{"formula": "AlN", "sg": "P6₃mc, no. 186", "case": "ordered substitutional alloy with Y occupying 1/6 of the Al sites, wurtzite-type, modeled with an uncharged Al₅YN₆ cell in space group P31m", "xc": "DFT (r2SCAN)", "mean a-axis lattice parameter in terms of the host cell [Å]": 3.229, "average c-axis length normalized to the host unit cell [Å]": 5.064, "volume difference from the pure host crystal per yttrium atom [Å3]": 12.6}